At the LC-ωPBE-D3(BJ)/SMD//B3LYP-D4 level, the reaction H3PO4 + SiF2(OH)(CH2SiH3) → SiH3(CH3) + SiF2(OH)(OP(O)(OH)2) in water (in pure water, 1 M undissociated molecules, continuum solvation only) (remark: checked against only a few measurements) shows a free energy of reaction ΔGr (T = 25 °C) of -62.5 kJ/mol.

At the DLPNO-CCSD(T)/CBS//B3LYP-D4 plus ωB97M-V/SMD solvation level, the reaction in water with H2O and SiF3(OAl(OH)2(H2O)) as reactants and SiF3(OH) and Al(OH)3(H2O) as products (in pure water, 1 M undissociated molecules, continuum solvation only) (remark: checked against only a few measurements) shows a free energy of reaction ΔGr (T = 25 °C) of 28.9 kJ/mol.

At the ωB97M-V/C-PCM//B3LYP-D4 level, the aqueous reaction with reactants HF and Si(OH)3(CH2SiF3) and products Si(OH)3(CH3) and SiF4 (in pure water, 1 M undissociated molecules, continuum solvation only) (remark: checked against only a few measurements) shows a free energy of reaction ΔGr (T = 25 °C) of -99.5 kJ/mol.

At the LC-ωPBE-D3(BJ)/SMD//B3LYP-D4 level, the aqueous reaction Si(NH2)3(NHSi(OH)3) + H3PO4 → Si(NH2)4 + Si(OH)3(OP(O)(OH)2) (in pure water, 1 M undissociated molecules, continuum solvation only) (remark: checked against only a few measurements) shows a free energy of reaction ΔGr (T = 25 °C) of -20.7 kJ/mol.